Computed values

r²SCAN with HSE06 band edges predicts that La on the Ta site (La_Ta) in Ba₂LaTaO₆ [P2₁/c] (remark: further charges may be stable) has a zero-phonon energy for electron capture at a centre of charge 0 of 3.68 eV.